Calculated properties

With dielectric-dependent r²SCAN hybrid on r²SCAN geometries, we obtain for C on Si's site at the threading edge (a-type) dislocation in SiC [P63mc] (4H polytype, Burgers vector 1/3⟨11-20⟩, line along [0001], glide plane (1-100), lowest core structure found, one defect per 10.1 Å of line) (remark: the same calculation in r2SCAN missed its lab check in Si; the core shifts or is rebuilt, so it depends on the defects' spacing; may not be converged with the cell's size; a better reconstructed core would probably bind less) a binding energy to the dislocation in charge state 0 (positive = attractive) of 4.22 eV.
Calculations on S_Si at the 90° Shockley partial in Si [Fd-3m, no. 227] (Burgers vector 1/6⟨112⟩, line along ⟨110⟩, glide plane (111), core structure: glide set, with the double-period reconstruction, one defect per 15.4 Å of line) with dielectric-dependent r²SCAN hybrid on r²SCAN geometries (remark: the same calculation in r2SCAN missed its lab check) yield a defect–dislocation interaction energy at E$_{F}$ = E$_{g}$/2 above the VBM, attraction counted as positive, charge 0 at the core and +1 in bulk of 1.32 eV.
With DFT-r2SCAN, we obtain for W_C at the 30° Shockley partial in C [Fd-3m, no. 227] (Burgers vector 1/6⟨112⟩, line along ⟨110⟩, glide plane (111), core structure: glide set, with its core atoms paired along the line, one defect per 10.1 Å of line) (remark: this method missed its lab check in Si) a binding energy to the dislocation (positive = attractive) at a Fermi level 0.07 eV above the VBM of 4.21 eV and a binding energy to the dislocation (positive = attractive) at a Fermi level 4.16 eV above the VBM of 8.32 eV.
Calculations on Ti_Ga at the As core of the 30° Shockley partial dislocation in GaAs [F-43m, no. 216] (Burgers vector 1/6⟨112⟩, line along ⟨110⟩, glide plane (111), core structure: glide set, with its core atoms paired along the line, one defect per 16.0 Å of line) with HSE06 on r²SCAN geometries (remark: the same calculation in r2SCAN missed its lab check in Si) yield a binding energy to the dislocation in charge state 0 (positive = attractive) of 0.43 eV.
With DFT-PBEsol, we obtain for Mo solute substituting for Ta at the screw dislocation with Burgers vector 1/2⟨111⟩ in Ta [Im-3m, no. 229] (1/2⟨111⟩ dislocation, line along ⟨111⟩, one defect every 8.5 Å along the dislocation) (remark: the same calculation in r2SCAN missed its lab check; only the best place tried, as it's hardly bound or is repelled) a dislocation binding energy E$_{b}$ (E$_{b}$ > 0 means attraction) of 0.00 eV.
Calculations on Ga-site Li at a c-type TSD in GaN [P6$_{3}$mc, no. 186] (b = [0001], line direction [0001], lowest-energy core found, one defect every 10.4 Å along the line) with dielectric-dependent r²SCAN hybrid on r²SCAN geometries (remark: the same calculation in r2SCAN missed its lab check in Si) yield a defect–dislocation interaction energy at E$_{F}$ = E$_{g}$/2 above the VBM, attraction counted as positive, charge +1 at the core and -2 in bulk of 3.63 eV.
With HSE06 on r²SCAN geometries, we obtain for Te_Sb at the Ga core of the 30° Shockley partial dislocation in GaSb [F-43m, no. 216] (Burgers vector 1/6⟨112⟩, line along ⟨110⟩, glide plane (111), core structure: glide set, with its core atoms paired along the line, one defect per 17.3 Å of line) (remark: the same calculation in r2SCAN missed its lab check in Si; includes the potential of a charged line, which depends on the cell; an electronic state is unsure) a binding energy to the dislocation in charge state +1 (positive = attractive) of 0.30 eV.
Calculations on aluminum replacing platinum at the 60-degree (1/2)⟨110⟩ dislocation in Pt [Fm-3m, no. 225] (b = 1/2⟨110⟩, ξ ∥ ⟨110⟩, (111) glide plane, defect repeated periodically every 8.3 Å along the line) with DFT-PBEsol (remark: the same calculation in r2SCAN missed its lab check in other metals; only the best place tried, as it's hardly bound or is repelled) yield a dislocation binding energy E$_{b}$ (E$_{b}$ > 0 means attraction) of 0.02 eV.
Calculations on interstitial H at the threading screw (c-type) dislocation in AlN [P63mc] (Burgers vector [0001], line along [0001], lowest core structure found, one defect per 10.0 Å of line) with dielectric-dependent r²SCAN hybrid on r²SCAN geometries (remark: the same calculation in r2SCAN missed its lab check in Si) yield a binding energy to the dislocation in charge state +1 (positive = attractive) of 2.40 eV.
With DFT-r2SCAN, we obtain for O substituting for Sb at the Sb core of a 90° Shockley partial in AlSb [F-43m, no. 216] (Burgers vector 1/6⟨112⟩, line along ⟨110⟩, glide plane (111), core structure: glide set, with the double-period reconstruction, one defect per 17.5 Å of line) (remark: this method missed its lab check in Si; includes the potential of a charged line, which depends on the cell) a binding energy to the dislocation in charge state -1 (positive = attractive) of 2.40 eV.
With DFT-r2SCAN, we obtain for Zn substituting for Al at the Al core of a 90° Shockley partial in AlAs [F-43m, no. 216] (Burgers vector 1/6⟨112⟩, line along ⟨110⟩, glide plane (111), core structure: glide set, with the double-period reconstruction, one defect per 16.1 Å of line) (remark: this method missed its lab check in Si; includes the potential of a charged line, which depends on the cell) a defect–dislocation interaction energy at E$_{F}$ = E$_{g}$/2 above the VBM, attraction counted as positive, charge +1 at the core and -1 in bulk of 0.69 eV and a binding energy to the dislocation in charge state -1 (positive = attractive) of -0.12 eV.
With HSE06 on r²SCAN geometries, we obtain for V_Se at the Se core of the 30° Shockley partial dislocation in ZnSe [F-43m, no. 216] (b = 1/6⟨112⟩, ξ ∥ ⟨110⟩, slip plane (111), lowest-energy core configuration found, one defect every 16.0 Å along the line) (remark: the same calculation in r2SCAN missed its lab check in Si; includes the potential of a charged line, which depends on the cell) a binding energy to the dislocation in charge state +2 (positive = attractive) of 2.31 eV.